Within a mean-field microkinetic model on rev-vdW-DF2 (worse than guessing on published processes), thermal ALD of CoSi2 on Si-terminated CoSi2(111) from CoCp(CO)2, then SiHCl3, then H2 (doses: 10 Pa for 2 s then 100 Pa for 10 s then 100 Pa for 10 s, with 5 s purges) (remark: this model missed its lab check; growth from the precursor alone may be false; the model has no sink for the precursor's carbon, so any that stays limits growth; saturation is unsure, as dense layers rebuild the surface; no growth of CoSi2, with solid C favoured; that may be false, as this functional puts deposition too far uphill; not yet steady) is found to have a net Co atom uptake per ALD cycle at 100 °C of 0.00 atoms/nm² and a net Si atom uptake per ALD cycle at 100 °C of 0.00 atoms/nm².
the Co(tmeda)Cl2/SiH4/H2 thermal ALD process for CoSi on Co/Si-terminated CoSi(100) (doses: 10 Pa for 2 s then 100 Pa for 10 s then 100 Pa for 10 s, with 5 s purges, tmeda: tetramethylethylenediamine) was studied in a mean-field microkinetic model on r²SCAN+rVV10//rev-vdW-DF2 (worse than guessing on published processes) (remark: this model missed its lab check; growth from the precursor alone may be false; the precursor already loosens a ligand as it lands; the model has no sink for the precursor's carbon, so any that stays limits growth; some by-products' volatility is assumed; the slab's lower magnetic state isn't used; self-limited growth, off the film's composition), where its net Co atom uptake per ALD cycle at 200 °C equals 0.95 atoms/nm², its net Si atom uptake per ALD cycle at 200 °C equals 1.9 atoms/nm², its net Co atom uptake per ALD cycle at 300 °C equals 8.0 atoms/nm² and its net Si atom uptake per ALD cycle at 300 °C equals 16 atoms/nm².